Simulation summary

Lu2Si2O7 [C2/m], +2.4% uniaxial strain along [100] by PBEsol => static permittivity 9.1
monoclinic ordered AlP0.75As0.25 [Cm], (001)-plane biaxial strain: +1.2% by PBE => static permittivity 10.8